SiSn [P-6m2, No. 187], (0001) in-plane biaxial strain of -2% | r²SCAN | volume 26.2 Å³ per atom
TiSnO4 [I-4m2], +1.5% biaxial strain in the (001) plane | M08-HX | computed smallest direct gap 7.654 eV
HfTi2SiC4 [P3m1, No. 156] | PBEsol (remark: doubtful) | mean high-frequency relative permittivity 18.16 | isotropically averaged refractive index n(λ → ∞) 4.261
Nb5TaSn2 [P-4m2] | PET-OMAD-S (machine-learned potential) | arithmetic mean of the Voigt and Reuss shear moduli 52.02 GPa | polycrystalline Young's modulus (Hill) 140.6 GPa | elastic stiffness coefficient c11 260.4 GPa | elastic stiffness coefficient c12 110.3 GPa | elastic stiffness coefficient c13 106.0 GPa | elastic stiffness coefficient c33 253.7 GPa
nickel aluminum oxide NiAlO3 [R-3, No. 148] | PET-OMat-S (machine-learned potential) | volume 9.3 Å³ per atom
Zn2AlNO2 [Cmc21, No. 36] | r²SCAN | m_e* 0.27 m_0
Y2SSe2 [Immm], +1.5% biaxial strain in the (100) plane | WC | volume 27.4 Å³ per atom
mercury zinc sulfide HgZn2S3 [R3m, No. 160] | PET-OMat-S+D3(BJ) (machine-learned potential) | B_0 68 GPa
tungsten hafnium sulfide WHfS4 [P-6m2, No. 187], using the WMoS4 cell parameters | HSE06+D3(BJ) (remark: without LO-TO splitting) | ω_max(Γ) 467 cm^-1
Al4S4BrClI2 [P1] | SG4 | hole conductivity effective mass (directional harmonic mean) 0.709 m_0
SrMgAgSn2 [I-4m2], +3% uniaxial strain along [001] | WC | density of states N(E) averaged over approximately E_F ± 0.2 eV 0.232 states/eV per atom
Sb2Se2Te [R-3m, No. 166] | sX-LDA | computed energy band gap 0.54 eV